tetragonal rutile VO2(001) surface, 5.7 Å film; GGA-PBE; mean density of states in a window of roughly ±0.2 eV centred on EF: 0.501 states/eV per atom; spin polarization P close to the Fermi level: 99.23 %; largest single-site spin moment (m_max): 0.836 Bohr magnetons
LiCl, (110)-oriented film, about 7 Å thick; GGA-PBEsol; E_vac − E_CBM: 1.61 eV
TaMoC2(100) surface [Imm2], 5.9 Å film; r²SCAN; mean density of states in a window of roughly ±0.2 eV centred on EF: 0.485 states/eV per atom
MoSiC2 [P3m1]; PET-MAD-S 1.6 (machine-learned potential); formation energy from the elements: 0.24 eV atom⁻¹
RbAu(110) surface [Pm-3m], 17.8 Å film; MACE-MPA-0 (machine-learned potential); surface formation energy: 0.17 J/m^2
BiSb3Se2Te4(010) surface [Cm], 6.3 Å film; r²SCAN+D4; calculated Eg: 0.26 eV
WC-type TaAs, neutral boron interstitial (B_i), 36-atom cell; GGA-PBE; mean density of states in a window of roughly ±0.4 eV centred on EF: 0.242 states/eV per atom
In2GaAs2Sb [Imm2], (100) surface, 8.8 Å film; HSE; calculated Eg: 1.50 eV
AlN, (10-10)-oriented film, about 8 Å thick, with In for the outermost Al; HSE06@PBE; calculated Eg: 1.57 eV
PdF4 [I4_1md]; HSE06@PBE; calculated min. direct gap: 2.844 eV
K2Au2GeSe4 [Fddd]; WC; calculated min. direct gap: 1.304 eV
InGaN2 [P3m1], neutral gallium vacancy (V_Ga), 36-atom cell; GGA-PBE (remark: doubtful: the moment doesn't fit the electron count, so bands are partly filled on this k-mesh); total magnetic moment per cell: 2.872 Bohr magnetons; largest single-site spin moment (m_max): 0.511 Bohr magnetons
Cd2Hg2S3Se(11-20) surface [P3m1], 4.3 Å film; GGA-PBE; mean distance to the closest neighbouring atom: 2.486 Å; vertical distance between the film's topmost and bottommost nuclei: 2.767 Å; closest atom–atom distance: 2.463 Å
CdZnS2 [P-4m2], gallium substituting for cadmium (Ga_Cd), 1 in 8; GGA-PBE; energy of substitution: 0.91 eV
HfTiO4 [C2/m], (001) surface, 21.6 Å film; GGA-PBEsol; valence band maximum below the vacuum level: 6.23 eV
HfNb2TiSi4 [R3m], neutral Nb vacancy (site 1 of 2), 32-atom cell; LAK; mean density of states in a window of roughly ±0.4 eV centred on EF: 0.450 states/eV per atom
orthorhombic Sr2Si(010) surface [Pnma], 5.2 Å film; PET-MAD-S 1.6 (machine-learned potential); surface formation energy: 0.48 J/m^2
Zr3Sn3N8 [R-3m]; GGA-PBE; formation energy from the elements: -0.55 eV atom⁻¹
dhcp Co(10-10) surface, 8.6 Å film; r²SCAN; workfunction: 4.83 eV; vs experiment: Co (phase not stated): work function = 5 eV (typical literature value)
InTeI [P2_1/c], atomically thin sheet, 2 layers; r²SCAN+D3(BJ); directionally averaged hole effective mass (harmonic mean): 1.221 mₑ
CdCrTe2 [R3m], (010) surface, 8.9 Å film; GGA-PBEsol; surface formation energy: 0.22 J/m^2
CdZn2Te3(100) surface [I-4m2], 6.6 Å film; r²SCAN; surface formation energy: 0.31 J/m^2
Co2Ni2Cu [R-3m]; EAM (force field) (remark: without LO-TO splitting); highest Γ-point phonon frequency: 304 cm^-1
Ga3AlAs4(11-20) surface [P3m1], 8.0 Å film; GGA-PBEsol; surface formation energy: 0.63 J/m^2
BiSbSeTe2 [P2/m], atomically thin sheet, 1 layer; HSE; calculated min. direct gap: 1.414 eV
LaYO3 [P-3m1], (11-20) surface, 5.7 Å film; HSE06@PBE; calculated min. direct gap: 3.936 eV
ThGeTe [I4/mmm]; GGA-PBEsol; Hill shear modulus: 47.60 GPa; VRH Young's modulus: 120.3 GPa; elastic tensor component C11: 138.6 GPa; elastic tensor component C12: 54.72 GPa; elastic tensor component C13: 63.48 GPa; elastic tensor component C33: 122.7 GPa
Fe3CoPdNi(010) surface [Amm2], 5.6 Å film; GGA-PBEsol; magnetic moment: 1.94 Bohr magnetons per atom
MgCdZn2O4 [P3m1], (11-20) surface, 6.7 Å film; PBEsol+D3(BJ); calculated min. direct gap: 1.530 eV
Cd2SeTe [R3m], sulfur substituting for selenium (S_Se), 1 in 7; GGA-PBE; cell length a: 4.521 Å; c-axis lattice parameter: 22.14 Å; average nearest-neighbor distance at the 4-coordinate dopant site: 2.625 Å; relative change in mean atomic volume: -0.923 %
Cd2Zn3S3Se2 [R3m]; DFT-LDA (remark: without LO-TO splitting); highest Γ-point phonon frequency: 343 cm^-1
TiTaSi4 [F222], neutral silicon vacancy (V_Si) (14-fold site), 36-atom cell, from the pure elements; r²SCAN; E_f: 2.12 eV